{"formula": "Cu1 Rh5", "sg": "P4/mmm", "xc": "DFT (r2SCAN)", "unscreened Drude plasma energy [eV]": 7.03, "lowest unscreened intraband plasma energy over electric-field directions [eV]": 6.36, "first (lowest) plasmon energy [eV]": 8.90, "−ε′/ε″ (633 nm)": 1.2, "opaque-surface solar absorptance α_sol [%]": 18, "T_lum (film thickness 10 nm) [%]": 12}
{"formula": "Ti2AuB2", "sg": "Cmmm", "xc": "DFT (r2SCAN)", "unscreened Drude plasma energy [eV]": 4.15, "lowest unscreened intraband plasma energy over electric-field directions [eV]": 3.70, "first (lowest) plasmon energy [eV]": 18.31, "opaque-surface solar absorptance α_sol [%]": 47, "T_lum (film thickness 10 nm) [%]": 25, "width of the hyperbolic region [eV]": 0.00}
{"formula": "Ge4 Y5", "sg": "Cmce", "xc": "DFT (r2SCAN)", "unscreened Drude plasma energy [eV]": 2.19, "lowest unscreened intraband plasma energy over electric-field directions [eV]": 0.72, "first (lowest) plasmon energy [eV]": 14.85, "opaque-surface solar absorptance α_sol [%]": 53, "T_lum (film thickness 10 nm) [%]": 32, "width of the hyperbolic region [eV]": 0.00}
{"formula": "Ag1 Hf2 Mo1", "sg": "P4/mmm", "xc": "DFT (r2SCAN)", "unscreened Drude plasma energy [eV]": 4.82, "lowest unscreened intraband plasma energy over electric-field directions [eV]": 4.68, "first (lowest) plasmon energy [eV]": 13.79, "opaque-surface solar absorptance α_sol [%]": 44, "T_lum (film thickness 10 nm) [%]": 31, "width of the hyperbolic region [eV]": 0.00}
{"formula": "Mg8 Mn1", "sg": "I4/mmm", "xc": "DFT (r2SCAN)", "unscreened Drude plasma energy [eV]": 6.38, "lowest unscreened intraband plasma energy over electric-field directions [eV]": 6.11, "first (lowest) plasmon energy [eV]": 11.14, "−ε′/ε″ (633 nm)": 1.9, "opaque-surface solar absorptance α_sol [%]": 15, "T_lum (film thickness 10 nm) [%]": 22}
{"formula": "Ca2 Cu3 Si1", "sg": "P6_3/mmc", "xc": "DFT (r2SCAN)", "unscreened Drude plasma energy [eV]": 3.61, "first (lowest) plasmon energy [eV]": 12.67, "−ε′/ε″ (633 nm)": 0.14, "opaque-surface solar absorptance α_sol [%]": 43, "T_lum (film thickness 10 nm) [%]": 27, "width of the hyperbolic region [eV]": 0.00}
{"formula": "Cu9 Mg2 Zr1", "sg": "R-3m", "xc": "DFT (r2SCAN)", "unscreened Drude plasma energy [eV]": 4.32, "lowest unscreened intraband plasma energy over electric-field directions [eV]": 4.15, "first (lowest) plasmon energy [eV]": 11.56, "−ε′/ε″ (633 nm)": 0.98, "opaque-surface solar absorptance α_sol [%]": 26, "T_lum (film thickness 10 nm) [%]": 30}
{"formula": "ScTiFe2", "sg": "P4/mmm", "xc": "DFT (r2SCAN)", "unscreened Drude plasma energy [eV]": 4.98, "lowest unscreened intraband plasma energy over electric-field directions [eV]": 4.53, "first (lowest) plasmon energy [eV]": 14.40, "opaque-surface solar absorptance α_sol [%]": 44, "T_lum (film thickness 10 nm) [%]": 28, "width of the hyperbolic region [eV]": 0.00}
{"formula": "In5Ga4Sn2", "sg": "C2/m", "xc": "DFT (r2SCAN)", "unscreened Drude plasma energy [eV]": 6.29, "lowest unscreened intraband plasma energy over electric-field directions [eV]": 4.77, "first (lowest) plasmon energy [eV]": 12.17, "−ε′/ε″ (633 nm)": 1.4, "opaque-surface solar absorptance α_sol [%]": 16, "T_lum (film thickness 10 nm) [%]": 11}
{"formula": "In4GaSn2", "sg": "R-3m", "xc": "DFT (r2SCAN)", "unscreened Drude plasma energy [eV]": 6.97, "lowest unscreened intraband plasma energy over electric-field directions [eV]": 6.46, "first (lowest) plasmon energy [eV]": 11.92, "−ε′/ε″ (633 nm)": 1.3, "opaque-surface solar absorptance α_sol [%]": 18, "T_lum (film thickness 10 nm) [%]": 16}
{"formula": "La2Mg4RuAg", "sg": "Amm2", "xc": "DFT (r2SCAN)", "unscreened Drude plasma energy [eV]": 3.07, "lowest unscreened intraband plasma energy over electric-field directions [eV]": 2.16, "first (lowest) plasmon energy [eV]": 10.61, "−ε′/ε″ (633 nm)": 0.29, "opaque-surface solar absorptance α_sol [%]": 40, "T_lum (film thickness 10 nm) [%]": 28}
{"formula": "ordered Ba0.75Sr0.25Mg2", "sg": "P3m1", "xc": "DFT (r2SCAN)", "unscreened Drude plasma energy [eV]": 2.78, "lowest unscreened intraband plasma energy over electric-field directions [eV]": 1.79, "first (lowest) plasmon energy [eV]": 8.87, "−ε′/ε″ (633 nm)": 1.2, "opaque-surface solar absorptance α_sol [%]": 31, "T_lum (film thickness 10 nm) [%]": 40}
{"formula": "Ag3 S4 Te1", "sg": "I-42m", "xc": "r2SCAN+rVV10", "unscreened Drude plasma energy [eV]": 1.86, "lowest unscreened intraband plasma energy over electric-field directions [eV]": 1.26, "first (lowest) plasmon energy [eV]": 14.73, "opaque-surface solar absorptance α_sol [%]": 69, "T_lum (film thickness 10 nm) [%]": 43, "width of the hyperbolic region [eV]": 0.00}
{"formula": "Au5 Ge1 Pd6", "sg": "Immm", "xc": "DFT (r2SCAN)", "unscreened Drude plasma energy [eV]": 5.01, "lowest unscreened intraband plasma energy over electric-field directions [eV]": 4.82, "−ε′/ε″ (633 nm)": 0.48, "opaque-surface solar absorptance α_sol [%]": 36, "T_lum (film thickness 10 nm) [%]": 28, "width of the hyperbolic region [eV]": 0.00}
{"formula": "Au1 Ba4 Pt1", "sg": "P4/mmm", "xc": "DFT (r2SCAN)", "unscreened Drude plasma energy [eV]": 2.84, "first (lowest) plasmon energy [eV]": 2.45, "width of the transparent region above the plasmon frequency [eV]": 0.00, "−ε′/ε″ (633 nm)": 1.1, "opaque-surface solar absorptance α_sol [%]": 44, "T_lum (film thickness 10 nm) [%]": 74}
{"formula": "Ca4 Mg2 Sr1", "sg": "Cmmm", "xc": "DFT (r2SCAN)", "unscreened Drude plasma energy [eV]": 3.49, "lowest unscreened intraband plasma energy over electric-field directions [eV]": 2.98, "first (lowest) plasmon energy [eV]": 4.18, "width of the transparent region above the plasmon frequency [eV]": 0.00, "−ε′/ε″ (633 nm)": 2.2, "opaque-surface solar absorptance α_sol [%]": 23}
{"formula": "Mg2Cu3Ge2", "sg": "C2/m", "xc": "DFT (r2SCAN)", "unscreened Drude plasma energy [eV]": 5.48, "lowest unscreened intraband plasma energy over electric-field directions [eV]": 4.74, "first (lowest) plasmon energy [eV]": 15.56, "−ε′/ε″ (633 nm)": 0.35, "opaque-surface solar absorptance α_sol [%]": 36, "T_lum (film thickness 10 nm) [%]": 22}
{"formula": "Ir4 Sc4 Y5", "sg": "I4/m", "xc": "DFT (r2SCAN)", "unscreened Drude plasma energy [eV]": 2.03, "lowest unscreened intraband plasma energy over electric-field directions [eV]": 1.86, "first (lowest) plasmon energy [eV]": 13.02, "opaque-surface solar absorptance α_sol [%]": 47, "T_lum (film thickness 10 nm) [%]": 31, "width of the hyperbolic region [eV]": 0.00}
{"formula": "Cr2 Fe1 N1 Zn1", "sg": "P4/mmm", "xc": "DFT (r2SCAN)", "unscreened Drude plasma energy [eV]": 2.64, "lowest unscreened intraband plasma energy over electric-field directions [eV]": 0.66, "first (lowest) plasmon energy [eV]": 14.17, "opaque-surface solar absorptance α_sol [%]": 49, "T_lum (film thickness 10 nm) [%]": 29, "width of the hyperbolic region [eV]": 0.09}
{"formula": "Al1 Mn1 Zn2", "sg": "P4/mmm", "xc": "DFT (r2SCAN)", "unscreened Drude plasma energy [eV]": 6.62, "lowest unscreened intraband plasma energy over electric-field directions [eV]": 6.31, "first (lowest) plasmon energy [eV]": 15.17, "−ε′/ε″ (633 nm)": 0.19, "opaque-surface solar absorptance α_sol [%]": 38, "T_lum (film thickness 10 nm) [%]": 24}
{"formula": "Zn2InSb2", "sg": "I4/mmm", "xc": "r2SCAN+rVV10", "unscreened Drude plasma energy [eV]": 5.46, "lowest unscreened intraband plasma energy over electric-field directions [eV]": 3.98, "first (lowest) plasmon energy [eV]": 13.38, "opaque-surface solar absorptance α_sol [%]": 41, "T_lum (film thickness 10 nm) [%]": 22, "width of the hyperbolic region [eV]": 0.04}
{"formula": "BaScPt", "sg": "P4/nmm", "xc": "r2SCAN+rVV10", "unscreened Drude plasma energy [eV]": 2.51, "lowest unscreened intraband plasma energy over electric-field directions [eV]": 1.69, "first (lowest) plasmon energy [eV]": 9.93, "−ε′/ε″ (633 nm)": 0.36, "opaque-surface solar absorptance α_sol [%]": 48, "T_lum (film thickness 10 nm) [%]": 40}
{"formula": "C2 Ru1 Sc2", "sg": "P4/mbm", "xc": "DFT (r2SCAN)", "unscreened Drude plasma energy [eV]": 3.90, "lowest unscreened intraband plasma energy over electric-field directions [eV]": 2.57, "first (lowest) plasmon energy [eV]": 13.75, "opaque-surface solar absorptance α_sol [%]": 49, "T_lum (film thickness 10 nm) [%]": 29, "width of the hyperbolic region [eV]": 0.12}
{"formula": "P1 Si1 V6", "sg": "Pm-3", "xc": "DFT (r2SCAN)", "unscreened Drude plasma energy [eV]": 3.11, "first (lowest) plasmon energy [eV]": 20.60, "opaque-surface solar absorptance α_sol [%]": 38, "T_lum (film thickness 10 nm) [%]": 14, "avg. Im ε_inter for λ from 800 to 2500 nm": 50}